DFT results

## Au1 In2 Pd1 [P-3m1]
HSE12 results
theoretical bandgap energy: 0.0 eV

## RbK3N4F2 [Cm], at 15 GPa
PBEsol results
lowest Γ-point phonon frequency excluding acoustic modes (imaginary reported as negative): 71.08 cm^-1